Simulation summary

* La3Mo2WN6 (C2/m): rev-vdW-DF2 (remark: doubtful: it includes the strain energy of another functional's geometry) ΔE_mix vs. P4/mmm LaMoN2 and P4/mmm LaWN2 -4.883 meV/atom